| Crystal | Symmetry | System | Theory | Result |
|---|---|---|---|---|
| trigonal tin lead silicide SnPbSi | P3m1, No. 156 | on the lattice of SnGeSi | DFT-PBE | DOS near EF (about ±0.4 eV) 0.186 states/eV per atom |
| tetragonal lanthanum scandium aluminum oxide La2ScAlO6 | P4/mmm, No. 123 | at 10 GPa | GW (G₀W₀@PBE) | computed band gap Eg 4.12 eV |